DFT results

Within SevenNet-l3i5 (machine-learned potential), Ba₂TiTaO₆ (#123) (under biaxial strain of -3% in the (001) plane, other dimensions fixed) is found to have a strain energy per atom of 34.01 meV atom⁻¹ and an average in-plane stress (tensile positive) of -14.42 GPa.
Mg₂ZnO₃ (#164) (-1.5% strain along [0001], no Poisson relaxation) was studied in PBEsol+D3(BJ), where its strain energy per atom equals 2.257 meV atom⁻¹ and its uniaxial stress (tension positive) equals -5.245 GPa.
Within PBEsol, Ca₃BN₃ (#123) (+2.25% axial strain in the [100] direction) is found to have a strain energy per atom of 3.269 meV atom⁻¹ and a uniaxial stress (tension positive) of 3.334 GPa.
ordered InSb₀.₂₅As₀.₇₅ (#215) (+2.25% shear deformation between [110] and [001]) was studied in GFN1-xTB (tight binding), where its strain energy per atom equals -5.965 meV atom⁻¹ and its shear stress τ equals 0.280 GPa.
Within PBEsol, ordered Mg₀.₄Zn₀.₆O (#44) (-4.5% axial strain in the [100] direction) is found to have a strain energy per atom of 9.754 meV atom⁻¹ and a uniaxial stress (tension positive) of -5.867 GPa.
BaSrZr2O6 (P4/mmm) (+3% biaxial strain in the (001) plane, other dimensions held) was studied in r2SCAN, where its strain energy per atom equals 29.70 meV atom⁻¹ and its average in-plane stress (tensile positive) equals 10.40 GPa.
Ni2Pt2GeSi3 (Pm) (-0.8% uniaxial strain along [010]) was studied in RPBE, where its strain energy per atom equals 0.275 meV atom⁻¹ and its uniaxial stress (tension positive) equals -0.911 GPa.
Ta₂MoOs (#225) ((001) in-plane biaxial strain of +3%) was studied in SevenNet-l3i5 (machine-learned potential), where its strain energy per atom equals 15.85 meV atom⁻¹ and its average in-plane stress (tensile positive) equals 5.399 GPa.
Within PET-MAD-S 1.6 (machine-learned potential), Cs₂LiScCl₆ (#166) ((101̄0) in-plane biaxial strain of +2.4%) is found to have a strain energy per atom of 3.906 meV atom⁻¹ and an average in-plane stress (tensile positive) of 0.892 GPa.
Within PBE+rVV10L, hexagonal-diamond germanium (#194) ((0001) in-plane biaxial strain of -3%) is found to have a strain energy per atom of 22.52 meV atom⁻¹ and an average in-plane stress (tensile positive) of -5.278 GPa.
w-boron nitride (#186) ((0001) in-plane biaxial strain of +1.5%) was studied in non-SCC DFTB (tight binding), where its strain energy per atom equals 6.326 meV atom⁻¹ and its average in-plane stress (tensile positive) equals 10.16 GPa.
CuZn2GaSe4 (R3m) (-1% biaxial strain in the (0001) plane) was studied in MACE-MPA-0 (machine-learned potential), where its strain energy per atom equals 1.543 meV atom⁻¹ and its average in-plane stress (tensile positive) equals -1.059 GPa.
In4Al2P3Sb3 (Cm) (+2.4% uniaxial strain along [100]) was studied in PBE, where its strain energy per atom equals 3.377 meV atom⁻¹ and its uniaxial stress (tension positive) equals 1.580 GPa.
Within LDA, ordered Ge₀.₇₅Si₀.₂₅ (#156) ((0001) in-plane biaxial strain of -0.75%) is found to have a strain energy per atom of 1.529 meV atom⁻¹ and an average in-plane stress (tensile positive) of -1.566 GPa.
Within SevenNet-l3i5 (machine-learned potential), a two-dimensional structure of GeBiSbTe₄ (in-plane strain: +1.2%, biaxial) is found to have a strain energy per atom of 1.603 meV atom⁻¹ and an average in-plane stress σ2D (+ tensile, − compressive) of 0.906 N/m.
ScFe3Mn3Sn6 (P6mm) (+0.75% biaxial strain in the (0001) plane) was studied in SevenNet-0 (machine-learned potential), where its strain energy per atom equals 1.030 meV atom⁻¹ and its average in-plane stress (tensile positive) equals 1.232 GPa.